DFT results

Crystal  Symmetry  System  Functional  Remark  Result
bare β-Si3N4(0001)  -  band of the antisymmetric C-H stretch of CH3 bonded to C (6 modes per cell) at the reacting site after the step Hf(NEtMe)4 → Hf(NEtMe)3* + NEtMe*, 1.5 nm² cell  PBEsol  not checked against measurements; the product may have lower forms  infrared intensity I⊥ (per cell, field perpendicular to the surface plane) 9.9 km/mol
4H-SiC  #186  substitutional Ag impurity at the Si site (Ag_Si), Si(h) site, total magnetization 2 μ_B (q = -1) and 1 μ_B (q = -2)  HSE06  the spin is unsure; such values missed their lab check  reorganisation energy λ for q = -1, starting at the q = -2 equilibrium geometry 0.27 eV; Huang–Rhys factor in charge state -1, starting from the geometry of charge state -2 4.2; ħΩ (charge -1, -1/-2 configuration coordinate) 51 meV; reorganisation energy λ for q = -2, starting at the q = -1 equilibrium geometry 0.27 eV; Huang–Rhys factor in charge state -2, starting from the geometry of charge state -1 4.1; ħΩ (charge -2, -1/-2 configuration coordinate) 53 meV
an adlayer of atomic Ir on Si-terminated IrSi(011) (axes b < a < c)  -  1.57 nm² cell  rev-vdW-DF2  -  surface work function at 0.6 adsorbates/nm² 4.91 eV; average Bader charge per adsorbate at a coverage of 0.6 nm⁻² -0.90 e; surface work function at 17.8 adsorbates/nm² 5.57 eV; average Bader charge per adsorbate at a coverage of 17.8 nm⁻² -0.23 e; surface work function at 19.1 adsorbates/nm² 5.57 eV; average Bader charge per adsorbate at a coverage of 19.1 nm⁻² -0.24 e
amorphous In-Ga-Zn oxide (In:Ga:Zn = 2:2:1)  -  O atom (bonded to 1 In and 2 Ga at 1.84 to 2.22 Å), defect-free, quenched sample 8  r2SCAN with semicore states  such values missed their lab check; a learned potential made the glass  ¹⁷O quadrupolar coupling constant C_Q 5.50 MHz
alpha-quartz SiO₂  -  C–Sn defect pair (C_Si–Sn_Si), charge 0, C1 symmetry, local vibrational mode: the highest of 5, in a phonon gap  r2SCAN  the structure may be metastable in r2SCAN  angle of the mode eigenvector to the crystallographic c axis at the defect's carbon atom 85 °
SiH3 adsorbed on Ru(0001) precovered with 7.9 O per nm²  -  1.02 nm² cell  rev-vdW-DF2  -  net atoms-in-molecules (AIM) charge of the adsorbate 0.34 e; adsorption-induced work function shift Δφ -0.37 eV; highest-frequency harmonic mode of the adsorbate 2174 cm^-1
Pt(111) (clean surface)  -  HfI4 adsorbed, 1.07 nm² surface unit cell  r2SCAN+rVV10  its electronic state is in doubt  Δμ per cell on adsorption (positive for positive end outward) 0.33 e Å; adsorbate-induced work function shift -0.57 eV; vibrational zero-point term in the adsorption energy 0.01 eV; harmonic adsorption entropy at 250 °C and 1 bar -192 J/(mol K)
Ni₂Lu₃Ge₃  #63  relaxed using the r2SCAN functional, a the shortest axis and c the longest  HSE06 + Boltzmann transport with a constant mean free path  the same calculation in r2SCAN missed its lab check; so anisotropic that a polycrystal's value can lie far from the mean  ordinary low-field Hall coefficient RH for B ∥ a at 295 K (negative for electrons) -4.49 ×10⁻¹⁰ m³/C; 295 K ordinary Hall coeff. (low field, B along b, − for electrons, + for holes) 11.1 ×10⁻¹⁰ m³/C; initial slope dρ_H/dB of the ordinary Hall resistivity at 295 K for B ∥ c (negative if electron-like) 9.51 ×10⁻¹⁰ m³/C; directional mean of the ordinary Hall coefficient for ωcτ ≪ 1 at 295 K (RH < 0 for electrons) 5.36 ×10⁻¹⁰ m³/C
polar orthorhombic (Pca21) ZrO₂ with Ge on 6.25% of the cation sites  -  ε = +2% (biaxial), (111) film, Zr₃₀Ge₂O₆₄ SQS supercell, uniform P reversal, spacer and polar layers trading places  r2SCAN+rVV10  the polar phase is strongly distorted  anion switching displacement relative to the cations (mean) 0.394 angstrom; effective charge per anion over the polarisation reversal path -1.92 e
pristine TiN(100)  -  reaction Ru(EtCp)2 → C14H17Ru* + H* (by C-H scission, on the surface's metal atoms; Ru(EtCp)2 = bis(ethylcyclopentadienyl)ruthenium) at a full inhibitor layer of bis(dimethylamino)dimethylsilane (bound by SiMe2(NMe2)2 → SiC4H12N* + C2H6N*; 1.1 per nm²), 1.78 nm² supercell, gas pressure 10 Pa  transition-state theory on r2SCAN+rVV10  not checked against measurements; from a constrained structure, not a true saddle; other bonds change too; with estimated vibrations  log10 of the reverse rate constant in s⁻¹ at 250 °C 9.7
adsorbed Mo(C₆H₆)₂ on Mo(110)  -  -  RPBE//rev-vdW-DF2  the same calculation in rev-vdW-DF2 missed its lab check  adsorption energy, with more negative values meaning stronger binding -0.17 eV; reaction energy of formation from solid molybdenum, gaseous CH₄ and gaseous H₂ 15.68 eV
wurtzite Zn0.67Mg0.33O with Se on 8.33% of the anion sites  -  stress-free, one quasi-random Zn32Mg16O44Se4 cell, single domain  r2SCAN+rVV10  not checked against measurements  e33 1.38 C/m2; e31 -0.58 C/m2; e15 -0.46 C/m2; e31,f piezoelectric coefficient of a substrate-clamped film -1.29 C/m2